First-principles data

Compound; Symmetry; Functional; Result
rhombohedral GaTlY2O6; R3; MACE-MPA-0 (machine-learned potential); atomic volume 13.6 Å³ per atom
ZrCuSiAs; P4/nmm; SevenNet-l3i5 (machine-learned potential); heat of formation -0.61 eV/atom
orthorhombic MoCr2NbN4; Pmm2; DFT (r2SCAN); density of states N(E) averaged over approximately E_F ± 0.2 eV 0.480 states/eV per atom
CaPb3S2Se2; R-3m; DFT (PBEsol); electron effective mass m* 0.17 m_0